1. step N2H4* + F* → NH2NH* + HF* on Ir(211) with a preadsorbed F coverage of 12.8 nm⁻², supercell area of 1.09 nm²: harmonic transition-state theory on RPBE//rev-vdW-DF2 (remark: the layer rearranges into a higher form than its reference, and a lower one may exist) log10 of the forward rate constant in s⁻¹ at 200 °C, per site at unit coverages -2.5, log10 of the forward rate constant in s⁻¹ at 300 °C, per site at unit coverages 0.3, log10 of the forward rate constant in s⁻¹ at 400 °C, per site at unit coverages 2.3
2. the reaction Rh(CH2CHCH2)(CO)* → Rh(CH2CHCH2)* + CO* on Rh(100): harmonic transition-state theory on r²SCAN+rVV10//rev-vdW-DF2 (remark: the same calculation in rev-vdW-DF2 missed its lab check on barriers) log10 of the forward rate constant in s⁻¹ at 200 °C 10.6, log10 of the forward rate constant in s⁻¹ at 300 °C 10.9, log10 of the forward rate constant in s⁻¹ at 400 °C 11.1, log10 of the site-normalized backward rate constant in s⁻¹ at unit coverages, 300 °C 11.2